We ran HSE12s on CdLa3O [Pm-3m] (+2% axial strain in the [110] direction) and found that its lowest optical phonon frequency at Γ (imaginary shown as negative) is 73.31 cm-1.

When AuK5O2S [P4/mmm] is calculated with r2SCAN, the lowest optical phonon frequency at Γ (imaginary shown as negative) is 51.57 cm-1.

When ZnSiN2 [I-42d] is calculated with WC, the lowest optical phonon frequency at Γ (imaginary shown as negative) is 194.4 cm-1.

We ran PET-OMat-S (machine-learned potential) on Al4InP4Sb [R3m] and found that its lowest optical phonon frequency at Γ (imaginary shown as negative) is 39.08 cm-1.